Simulation summary

formula & space group & functional & result \\
\hline
AuGa$_2$Cl$_8$ & No. 12 & hybrid DFT (HSE06) & calculated E$_g$^dir 1.86 eV; calculated band gap with SOC 1.79 eV \\
IrTl₂NaCl₆ & No. 225 & r2SCAN+rVV10 & calculated E$_g$^dir 1.97 eV; calculated band gap with SOC 1.75 eV \\
TcHBrCl$_6$ & No. 1 & hybrid DFT (HSE06) & calculated E$_g$^dir 2.73 eV \\
UAc₂Rb₃S₆ & No. 12 & hybrid DFT (HSE06) & calculated E$_g$^dir 1.28 eV \\
KTlSnSe2 & C2/m & hybrid DFT (HSE06) & calculated E$_g$^dir 1.60 eV; calculated band gap with SOC 1.32 eV; calculated minimum vertical band gap in the presence of SOC 1.55 eV \\
C7H6ClN5Zn & P21/c & hybrid DFT (HSE06) & calculated E$_g$^dir 5.25 eV; calculated band gap with SOC 5.20 eV \\
Cs2RbTl3Cl6 & C2/m & hybrid DFT (HSE06) & calculated E$_g$^dir 4.53 eV; calculated band gap with SOC 4.23 eV; calculated minimum vertical band gap in the presence of SOC 4.34 eV \\
CsAlBP$_2$O$_8$(OH) & No. 14 & hybrid DFT (HSE06) & calculated E$_g$^dir 7.20 eV; calculated band gap with SOC 7.20 eV \\